First-principles data

Crystal	Case	Theory	Remark	Result
Pt(111)/wz-Al0.67Sc0.33N(0001)/Pt(111) heterostructure under short-circuit conditions	8 cation planes thick, ordered alloy with zigzag chains of the rarer cation, fcc Pt strained to fit the film, abrupt single-domain model, polarized from bottom to top, with one N vacancy in the layer of cation plane 4 from the bottom, one per 55 Å², neutral cell	spin-polarized r2SCAN+rVV10 on geometries relaxed without spin	not checked against measurements	vacancy formation energy E_f (N2 reference at 0 K, no correction) 4.09 eV
α-cristobalite SiO2(101) with 4.9 single silanols per nm²	band of the twist of CH2 bonded to two C (the lower in wavenumber of 2 such; one mode per cell) at the reacting site after the step Ru(chd)(CO)3 → Ru(chd)(CO)2* + CO (chd = 1,3-cyclohexadiene), 1.6 nm² cell	rev-vdW-DF2	not checked against measurements; the product may have lower forms	IR intensity per cell from the dynamic dipole normal to the surface 4.6 km/mol